First-principles data

| Crystal | Space group | Theory | Reflectance (450 nm) [%] | Reflectance (550 nm) [%] | Reflectance (633 nm) [%] | Reflectance (650 nm) [%] |
|---|---|---|---|---|---|---|
| Zn5AuPt6 | Immm | r²SCAN | 52 | 57 | 59 | 59 |
| Ga3Pd2Zr2 | C2/m | r²SCAN | 52 | 57 | 58 | 58 |
| Cu2TiSi2 | I4/mmm | r²SCAN | 54 | 50 | 56 | 56 |
| In5Pt2Mg4 | P2/m | r²SCAN | 77 | 81 | 82 | 81 |
| ZnRhSrSi2 | I-4m2 | r²SCAN | 41 | 33 | 36 | 42 |
| MoV2 | I4/mmm | r²SCAN | 57 | 60 | 60 | 61 |
| YCoCuSi2 | I-4m2 | r²SCAN | 45 | 44 | 55 | 55 |
| Pt5HfGe | P4/mmm | r²SCAN | 65 | 59 | 60 | 60 |
| Zn4Au4La3 | Immm | r²SCAN | 53 | 60 | 63 | 63 |
| Cu2AuSiSe4 | I-42m | r²SCAN | 25 | 27 | 19 | 18 |
| LaCu3Ga2 | Cmmm | r²SCAN | 52 | 57 | 64 | 64 |
| PtY6Se5 | C2/m | r²SCAN | 19 | 31 | 41 | 43 |
| La3Cu4In2 | C2/m | r²SCAN | 46 | 56 | 61 | 61 |
| AuAg2Pd6 | Fmmm | r²SCAN | 56 | 63 | 66 | 66 |
| NiZr2 | C2/m | r²SCAN | 55 | 59 | 59 | 60 |
| RuCa4 | Ibam | r2SCAN+rVV10 | 51 | 55 | 58 | 57 |
| TiIr4Zn3 | I4/mmm | r²SCAN | 53 | 51 | 51 | 51 |
| PtYCa2Ba | P4/mmm | r²SCAN | 47 | 53 | 49 | 50 |
| Zn2Au8Hf | C2/m | r²SCAN | 59 | 64 | 67 | 67 |
| Rh3Zr2Sc2 | R-3m | r²SCAN | 38 | 48 | 51 | 51 |
| Rh2MnSc | Fm-3m | r²SCAN | 46 | 53 | 60 | 61 |
| D019 GaFe3 | - | r²SCAN | 55 | 58 | 59 | 60 |
| LaNi3Rh2 | Cmmm | r²SCAN | 60 | 66 | 68 | 68 |
| Zn3Rh2Ca2 | C2/m | r²SCAN | 51 | 53 | 58 | 58 |
| La3SbTe2 | Immm | r2SCAN+rVV10 | 29 | 24 | 24 | 22 |
| CaRhGa4 | Pmma | r²SCAN | 63 | 61 | 60 | 60 |
| Th2OsInPb | P21/m | r²SCAN | 52 | 55 | 61 | 61 |
| Sc6P2S | P21/c | r²SCAN | 33 | 37 | 39 | 39 |
| Nb10Ge6S | P-31m | r²SCAN | 48 | 53 | 59 | 59 |
| Al3Pd2La | Cmcm | r²SCAN | 48 | 55 | 54 | 53 |
| GaRh5Ca2P2 | P4/mbm | r²SCAN | 48 | 52 | 51 | 52 |
| Ga2SrBaSi2 | P63/mmc | r²SCAN | 40 | 41 | 33 | 33 |